At the the study of a defect (r2SCAN+rVV10, against HSE06's band edges) level, interstitial O in Ge2TeSe (Pm) shows a defect formation energy E_f (EF at midgap, most favorable chemical potentials) of 0.98 eV and a midgap interstitial formation energy E_form relative to the elemental phase of -1.84 eV.

According to the study of a defect (r2SCAN+rVV10, against HSE06's band edges), Se on I's site in AcH2I (P-3m1) has a defect formation energy E_f (EF at midgap, most favorable chemical potentials) of 2.69 eV.

According to the study of a defect (r2SCAN, against HSE06's band edges), N_O in bismuth oxytelluride (I4/mmm, #139) has a defect formation energy E_f (EF at midgap, most favorable chemical potentials) of 1.96 eV.

At the the study of a defect (r2SCAN+rVV10, against HSE06's band edges) level, interstitial Mg in Bi2Te3 (C2/m) shows a defect formation energy E_f (EF at midgap, most favorable chemical potentials) of 1.18 eV and a midgap interstitial formation energy E_form relative to the elemental phase of -1.42 eV.

At the the study of a defect (r2SCAN+rVV10, against HSE06's band edges) level, Bi_Te in Ga2Ag2Te3S (C2, #5) shows a defect formation energy E_f (EF at midgap, most favorable chemical potentials) of 1.49 eV and a mid-gap defect formation energy minimised over sites and allowed chemical potentials of 1.49 eV.

At the the study of a defect (r2SCAN, against HSE06's band edges) level, H_i in Mg2SrP2 (P-3m1, #164) shows a defect formation energy E_f (EF at midgap, most favorable chemical potentials) of 1.53 eV.

At the the study of a defect (r2SCAN, against HSE06's band edges, with one trapped carrier's self-interaction removed) level, F_i in Zn2MgS3 (Cmc2_1, #36) shows a defect formation energy E_f (EF at midgap, most favorable chemical potentials) of 1.49 eV and a midgap interstitial formation energy E_form relative to the elemental phase of -2.59 eV.

At the the study of a defect (r2SCAN, against HSE06's band edges) level, Fe_Ti in rutile (titania) shows a defect formation energy E_f (EF at midgap, most favorable chemical potentials) of 0.47 eV.

According to the study of a defect (r2SCAN, against HSE06's band edges), V on Ti's site in Ba3SrTi4O12 (I4mm) has a defect formation energy E_f (EF at midgap, most favorable chemical potentials) of -0.18 eV.

At the the study of a defect (r2SCAN+rVV10, against HSE06's band edges) level, P_Se in C2N2Se (Cmce, #64) shows a defect formation energy E_f (EF at midgap, most favorable chemical potentials) of 1.51 eV.

At the the study of a defect (r2SCAN, against HSE06's band edges, with one trapped carrier's self-interaction removed) level, Ag on Mg's site in Mg2ZnS3 (Cc) shows a defect formation energy E_f (EF at midgap, most favorable chemical potentials) of 0.26 eV.

According to the study of a defect (r2SCAN, against HSE06's band edges), Na_Sr in BeSr2N2 (I4/mmm, #139) has a defect formation energy E_f (EF at midgap, most favorable chemical potentials) of 1.56 eV.

According to the study of a defect (r2SCAN+rVV10, against HSE06's band edges, with one trapped carrier's self-interaction removed), Ag on Sc's site in Ba3ScBi3 (Cmce) has a defect formation energy E_f (EF at midgap, most favorable chemical potentials) of 0.83 eV.

At the the study of a defect (r2SCAN, against HSE06's band edges, with one trapped carrier's self-interaction removed) level, Mg vacancy in beta-MgMoO4 (C2/m) shows a defect formation energy E_f (EF at midgap, most favorable chemical potentials) of 2.33 eV.

According to the study of a defect (r2SCAN, against HSE06's band edges), interstitial Br in orthorhombic Y2TiO5 (Pnma) has a defect formation energy E_f (EF at midgap, most favorable chemical potentials) of 2.70 eV and a midgap interstitial formation energy E_form relative to the elemental phase of 1.62 eV.

According to the study of a defect (r2SCAN, against HSE06's band edges, with one trapped carrier's self-interaction removed), Ge on V's site in scheelite-type ScVO4 (I41/a) has a defect formation energy E_f (EF at midgap, most favorable chemical potentials) of 0.58 eV.

At the the study of a defect (r2SCAN, against HSE06's band edges, with one trapped carrier's self-interaction removed) level, Be_i in orthorhombic calcium zirconium oxide (Pnma, #62) shows a defect formation energy E_f (EF at midgap, most favorable chemical potentials) of -1.39 eV and a midgap interstitial formation energy E_form relative to the elemental phase of -1.67 eV.

At the the study of a defect (r2SCAN+rVV10, against HSE06's band edges, with one trapped carrier's self-interaction removed) level, N_i in In4CdAs4S (R3m, #160) shows a defect formation energy E_f (EF at midgap, most favorable chemical potentials) of 3.81 eV and a midgap interstitial formation energy E_form relative to the elemental phase of 2.78 eV.

At the the study of a defect (r2SCAN+rVV10, against HSE06's band edges) level, interstitial As in MgCdZn2Se4 (I-42m) shows a defect formation energy E_f (EF at midgap, most favorable chemical potentials) of 2.87 eV and a midgap interstitial formation energy E_form relative to the elemental phase of 2.87 eV.

At the the study of a defect (r2SCAN, against HSE06's band edges) level, interstitial Ar in zinc-blende GaN (F-43m) shows a defect formation energy E_f (EF at midgap, most favorable chemical potentials) of 11.93 eV and a midgap interstitial formation energy E_form relative to the elemental phase of 11.93 eV.

At the the study of a defect (r2SCAN, against HSE06's band edges) level, Mg on In's site in ZnIn2GeN4 (I-42m) shows a defect formation energy E_f (EF at midgap, most favorable chemical potentials) of 1.24 eV.

According to the study of a defect (r2SCAN, against HSE06's band edges), P_i in ZrMg2O4 (C2/m, #12) has a defect formation energy E_f (EF at midgap, most favorable chemical potentials) of 2.02 eV and a midgap interstitial formation energy E_form relative to the elemental phase of 2.02 eV.

At the the study of a defect (r2SCAN, against HSE06's band edges) level, P_S in Ga2SiS (I-42d, #122) shows a defect formation energy E_f (EF at midgap, most favorable chemical potentials) of 0.12 eV.

At the the study of a defect (r2SCAN, against HSE06's band edges) level, F_i in Ta2MgN4 (Cmcm, #63) shows a defect formation energy E_f (EF at midgap, most favorable chemical potentials) of 3.29 eV and a midgap interstitial formation energy E_form relative to the elemental phase of -1.54 eV.

At the the study of a defect (r2SCAN, against HSE06's band edges) level, Cd_i in TaZn2N3 (Cmc2_1, #36) shows a defect formation energy E_f (EF at midgap, most favorable chemical potentials) of 3.58 eV and a midgap interstitial formation energy E_form relative to the elemental phase of 3.58 eV.

According to the study of a defect (r2SCAN+rVV10, against HSE06's band edges), P_i in SrSbSe2F (P4/nmm, #129) has a defect formation energy E_f (EF at midgap, most favorable chemical potentials) of 0.54 eV and a midgap interstitial formation energy E_form relative to the elemental phase of 0.54 eV.

According to the study of a defect (r2SCAN, against HSE06's band edges), Cu_Pb in Ti2ZrPb3O9 (Pmm2, #25) has a defect formation energy E_f (EF at midgap, most favorable chemical potentials) of 0.97 eV.

According to the study of a defect (r2SCAN, against HSE06's band edges), P_i in Ca4GeN4 (P2_1/c, #14) has a defect formation energy E_f (EF at midgap, most favorable chemical potentials) of 3.38 eV and a midgap interstitial formation energy E_form relative to the elemental phase of 0.71 eV.

According to the study of a defect (r2SCAN+rVV10, against HSE06's band edges), interstitial H in In7AlSb8 (F-43m) has a defect formation energy E_f (EF at midgap, most favorable chemical potentials) of 1.80 eV.

At the the study of a defect (r2SCAN, against HSE06's band edges) level, interstitial H in La3Ga5O12 (Ia-3d) shows a defect formation energy E_f (EF at midgap, most favorable chemical potentials) of 0.29 eV.

According to the study of a defect (r2SCAN, against HSE06's band edges), Al_Si in Zn2Si2SbAs3 (C2, #5) has a defect formation energy E_f (EF at midgap, most favorable chemical potentials) of -0.06 eV and a mid-gap defect formation energy minimised over sites and allowed chemical potentials of -0.06 eV.

According to the study of a defect (r2SCAN, against HSE06's band edges), As_Si in 2H-carborundum (P6_3mc, #186) has a defect formation energy E_f (EF at midgap, most favorable chemical potentials) of 1.83 eV.